First-principles data

a collision-limit estimate on r²SCAN-D4//PBE0-D3(BJ) gives the gas-phase reaction SiCl3Br → SiCl2Br + Cl (remark: not checked against measurements) a log10 k_∞ (s⁻¹), upper bound, 200 °C of -30.3, a log10 k_∞ (s⁻¹), upper bound, 300 °C of -21.9 and a log10 k_∞ (s⁻¹), upper bound, 400 °C of -16.1. a collision-limit estimate on ωB97M-V//PBE0-D3(BJ) predicts that the gas-phase reaction GaMe2(OSiH3) → GaMe(OSiH3) + Me (remark: not checked against measurements) has a log10 k_∞ (s⁻¹), upper bound, 200 °C of -16.8, a log10 k_∞ (s⁻¹), upper bound, 300 °C of -10.7 and a log10 k_∞ (s⁻¹), upper bound, 400 °C of -6.5. a collision-limit estimate on r²SCAN-D4//PBE0-D3(BJ) gives the gas-phase reaction WCl5(OEt) → WCl5 + OEt (remark: not checked against measurements; spin-orbit coupling is treated only roughly) a log10 k_∞ (s⁻¹), upper bound, 200 °C of -11.2, a log10 k_∞ (s⁻¹), upper bound, 300 °C of -5.8 and a log10 k_∞ (s⁻¹), upper bound, 400 °C of -1.9. a collision-limit estimate on ωB97M-V//PBE0-D3(BJ) gives the gas-phase reaction [InCl2(NEtMe)]2 → 2 InCl2(NEtMe) (remark: not checked against measurements) a log10 k_∞ (s⁻¹), upper bound, 200 °C of -6.7, a log10 k_∞ (s⁻¹), upper bound, 300 °C of -2.0 and a log10 k_∞ (s⁻¹), upper bound, 400 °C of 1.4.